compound & symmetry & case & functional & remark & calculated band gap [eV] \\
\hline
Rb2TeO2F4(110) surface & C2/m & 10.4-Å-thick slab & GW (G0W0@r2SCAN) & doubtful & 7.4 \\
ZrTiTe3 & P21/m & - & r2SCAN+SOC & - & 0.0 \\
Sc2ZrPd(110) surface & P4/mmm & 9.3-Å-thick slab & HISS & - & 0.0 \\
CaGa2As2O7 & R32 & - & HSE & - & 5.3 \\